{"formula": "stibnite Sb2S3", "sg": "Pnma", "case": "Re-on-Sb substitution, on the 4c site with 6 S neighbours at a mean 2.84 Å", "xc": "DD-RSH-CAM", "remark": "this charge state isn't settled", "distance from the Re atom to its nearest neighbour, S (charge +5) [Å]": 2.15, "displacement of the Re atom from the lattice site (charge +5) [Å]": 0.37, "distance from the Re atom to its nearest neighbour, S (charge +3) [Å]": 2.37, "displacement of the Re atom from the lattice site (charge +3) [Å]": 0.32, "distance from the Re atom to its nearest neighbour, S (charge +1) [Å]": 2.25, "displacement of the Re atom from the lattice site (charge +1) [Å]": 0.47}